[Cu(C₂O₄)(H₂O)]⁻ anion in water, T-shaped, singlet, ligand bound by 2 carboxyl O; ligand, in any protonation state: oxalate / B3LYP-D4/C-PCM with 12 explicit outer waters / mean coordination bond length ⟨Cu–O(carboxyl)⟩: 2.114 angstrom / ⟨r(Cu–OH2)⟩: 1.930 angstrom / number of hydrogen bonds accepted from the solute by outer-shell water molecules: 2 / total number of HBs accepted from the outer solvating waters: 7
[Cu(C₃H₃O₄)(H₂O)₄]⁺ in aqueous solution, square pyramidal, doublet, ligand bound by 1 carboxyl O, protonated at carboxyl O; ligand, in any protonation state: malonate / B3LYP-D4/C-PCM with 12 explicit outer waters / mean coordination bond length ⟨Cu–O(carboxyl)⟩: 1.991 angstrom / ⟨r(Cu–OH2)⟩: 2.075 angstrom / number of hydrogen bonds accepted from the solute by outer-shell water molecules: 7 / total number of HBs accepted from the outer solvating waters: 5
aqueous-phase [Cu(C₂F₃O₂)(H₂O)₃], tetrahedral, singlet, ligand bound by 1 carboxyl O; ligand, in any protonation state: trifluoroacetate / B3LYP-D4/C-PCM with 12 explicit outer waters / mean coordination bond length ⟨Cu–O(carboxyl)⟩: 2.032 angstrom / ⟨r(Cu–OH2)⟩: 2.191 angstrom / number of hydrogen bonds accepted from the solute by outer-shell water molecules: 4 / total number of HBs accepted from the outer solvating waters: 5
[Cu(C₁₀H₁₂N₂O₈)]²⁻(aq), octahedral, doublet, ligand bound by 2 amine N and 4 carboxyl O; ligand, in any protonation state: ethylenediaminetetraacetate / B3LYP-D4/C-PCM with 12 explicit outer waters / mean coordination bond length ⟨Cu–O(carboxyl)⟩: 2.077 angstrom / average Cu–N(amine) bond length: 2.229 angstrom / number of hydrogen bonds accepted from the solute by outer-shell water molecules: 0.00 / total number of HBs accepted from the outer solvating waters: 10
[Cu(C₃H₂O₄)₂(H₂O)]3− in water, T-shaped, singlet, ligand bound by 2 carboxyl O; ligand, in any protonation state: malonate / B3LYP-D4/C-PCM with 12 explicit outer waters / mean coordination bond length ⟨Cu–O(carboxyl)⟩: 1.923 angstrom / ⟨r(Cu–OH2)⟩: 2.345 angstrom / number of hydrogen bonds accepted from the solute by outer-shell water molecules: 0.00 / total number of HBs accepted from the outer solvating waters: 13
[Cu(C₂H₃O₃)(H₂O)₄]⁺ in aqueous solution, octahedral, doublet, ligand bound by 1 alcohol OH and 1 carboxyl O, protonated at coordinated alcohol O; ligand, in any protonation state: glycolate / B3LYP-D4/C-PCM with 12 explicit outer waters / mean coordination bond length ⟨Cu–O(carboxyl)⟩: 1.946 angstrom / mean bond length from Cu to the ligand's alcohol OH: 2.023 Å / ⟨r(Cu–OH2)⟩: 2.232 angstrom / number of hydrogen bonds accepted from the solute by outer-shell water molecules: 8 / total number of HBs accepted from the outer solvating waters: 4
[Cu(C₂H₃O₂)₂]⁻ anion in water, linear, singlet, ligand bound by 2 carboxyl O; ligand, in any protonation state: acetate / B3LYP-D4/C-PCM with 12 explicit outer waters / mean coordination bond length ⟨Cu–O(carboxyl)⟩: 1.885 angstrom / number of hydrogen bonds accepted from the solute by outer-shell water molecules: 0.00 / total number of HBs accepted from the outer solvating waters: 6